DFT results

rhombohedral Sc8ZrN6 (scandium zirconium nitride) (R-3, No. 148) was studied in r²SCAN, where its colour CIELAB (L*) equals 73, its colour CIELAB (a*) equals 2, its colour CIELAB (b*) equals 12 and its colour CIELAB (C*) equals 12.
cubic Li-Ni-Cd compound LiNi4Cd (F-43m, No. 216) was studied in r²SCAN, where its colour CIELAB (L*) equals 83, its colour CIELAB (a*) equals 1, its colour CIELAB (b*) equals 6 and its colour CIELAB (C*) equals 6.
Within r²SCAN, Heusler LuPd2In is found to have a colour CIELAB (L*) of 81, a colour CIELAB (a*) of 2, a colour CIELAB (b*) of 34 and a colour CIELAB (C*) of 34.
Within r²SCAN, L21 TbPd2Sn is found to have a colour CIELAB (L*) of 76, a colour CIELAB (a*) of -5, a colour CIELAB (b*) of 29 and a colour CIELAB (C*) of 29.
koutekite (Cu5As2) was studied in r²SCAN, where its colour CIELAB (L*) equals 76, its colour CIELAB (a*) equals -3, its colour CIELAB (b*) equals -6 and its colour CIELAB (C*) equals 7.
Within r²SCAN, La2Mg4CuAg (Amm2) is found to have a colour CIELAB (L*) of 86, a colour CIELAB (a*) of -1, a colour CIELAB (b*) of 1 and a colour CIELAB (C*) of 2.
Within r2SCAN+rVV10, tetragonal Sr-Ca-Pd-Bi compound Sr2CaPd3Bi4 (P-4m2, No. 115) is found to have a colour CIELAB (L*) of 66, a colour CIELAB (a*) of 2, a colour CIELAB (b*) of -3 and a colour CIELAB (C*) of 4.
Within r²SCAN, tetragonal SrRu2Zn2B (strontium ruthenium zinc boride) (P4/mmm, No. 123) is found to have a colour CIELAB (L*) of 68, a colour CIELAB (a*) of -1, a colour CIELAB (b*) of -5 and a colour CIELAB (C*) of 6.
Within r2SCAN+rVV10, AuSb2As2 (C2/m) is found to have a colour CIELAB (L*) of 90, a colour CIELAB (a*) of 1, a colour CIELAB (b*) of 0.00 and a colour CIELAB (C*) of 1.
monoclinic Cu-Au-Zn-Al compound Cu2AuZnAl (P21/m, No. 11) was studied in r²SCAN, where its colour CIELAB (L*) equals 87, its colour CIELAB (a*) equals -1, its colour CIELAB (b*) equals 13 and its colour CIELAB (C*) equals 13.
Within r²SCAN, orthorhombic La-Cu-Zn compound LaCu6Zn6 (Immm, No. 71) is found to have a colour CIELAB (L*) of 86, a colour CIELAB (a*) of 1, a colour CIELAB (b*) of 5 and a colour CIELAB (C*) of 6.
Within r²SCAN, Li2PdH2 (I4/mmm) is found to have a colour CIELAB (L*) of 80, a colour CIELAB (a*) of -2, a colour CIELAB (b*) of 12 and a colour CIELAB (C*) of 12.
tetragonal Ta-Nb-Ru compound Ta4Nb3Ru (P4/mmm, No. 123) was studied in r²SCAN, where its colour CIELAB (L*) equals 81, its colour CIELAB (a*) equals 0.00, its colour CIELAB (b*) equals 7 and its colour CIELAB (C*) equals 7.
orthorhombic Ta-Rh-Ir compound Ta6RhIr5 (Immm, No. 71) was studied in r²SCAN, where its colour CIELAB (L*) equals 76, its colour CIELAB (a*) equals -3, its colour CIELAB (b*) equals -6 and its colour CIELAB (C*) equals 7.
Within r²SCAN, monoclinic Pa3Be2Si4 (protactinium beryllium silicide) (C2/m, No. 12) is found to have a colour CIELAB (L*) of 72, a colour CIELAB (a*) of 2, a colour CIELAB (b*) of -7 and a colour CIELAB (C*) of 8.
monoclinic In-Ga-Sn compound In6GaSn2 (C2/m, No. 12) was studied in r²SCAN, where its colour CIELAB (L*) equals 95, its colour CIELAB (a*) equals 0.00, its colour CIELAB (b*) equals 0.00 and its colour CIELAB (C*) equals 0.00.
Within r²SCAN, orthorhombic La-Au-In-Ga compound LaAuInGa2 (Imm2, No. 44) is found to have a colour CIELAB (L*) of 81, a colour CIELAB (a*) of 1, a colour CIELAB (b*) of 2 and a colour CIELAB (C*) of 2.
hexagonal WC (P-6m2) was studied in r²SCAN, where its colour CIELAB (L*) equals 72, its colour CIELAB (a*) equals 0.00, its colour CIELAB (b*) equals -4 and its colour CIELAB (C*) equals 4.
tetragonal Hf-Cu-Al compound HfCuAl5 (P4/mmm, No. 123) was studied in r²SCAN, where its colour CIELAB (L*) equals 79, its colour CIELAB (a*) equals 2, its colour CIELAB (b*) equals 0.00 and its colour CIELAB (C*) equals 2.
Within r²SCAN, trigonal ZrNbGeC (P-3m1, No. 164) is found to have a colour CIELAB (L*) of 76, a colour CIELAB (a*) of 0.00, a colour CIELAB (b*) of 0.00 and a colour CIELAB (C*) of 0.00.
Within r²SCAN, Cu4Au4Sn (I4/m) is found to have a colour CIELAB (L*) of 84, a colour CIELAB (a*) of 2, a colour CIELAB (b*) of 4 and a colour CIELAB (C*) of 4.
tetragonal Fe-Pt-Zn compound Fe2Pt3Zn (P4/mmm, No. 123) was studied in r²SCAN, where its colour CIELAB (L*) equals 81, its colour CIELAB (a*) equals -2, its colour CIELAB (b*) equals 3 and its colour CIELAB (C*) equals 4.
Within r²SCAN, La2Ag3InGa4 (P-4m2) is found to have a colour CIELAB (L*) of 78, a colour CIELAB (a*) of 2, a colour CIELAB (b*) of 1 and a colour CIELAB (C*) of 2.
tetragonal SrMnFeP2 (strontium manganese iron phosphide) (I-4m2, No. 119) was studied in r²SCAN, where its colour CIELAB (L*) equals 70, its colour CIELAB (a*) equals -1, its colour CIELAB (b*) equals 7 and its colour CIELAB (C*) equals 7.